Calculated properties

one Se atom on free-standing graphene with one divacancy (V2), at the transition state for permeation | r2SCAN+rVV10 (remark: bonds of the sheet break open) | highest harmonic vibrational frequency of the guest (sheet fixed): 376 cm^-1 | harmonic wavenumber ν̃ of the 2nd highest guest mode (rigid membrane): 341 cm^-1
one Cl guest atom on free-standing monolayer 1H-MoS$_2$ with a top-and-bottom pair of V_S (closest possible), at the transition state for permeation | r2SCAN+rVV10 (remark: bonds of the sheet break open; within the noise) | 3rd highest guest frequency from a partial Hessian with the sheet frozen, negative if imaginary: -95 cm^-1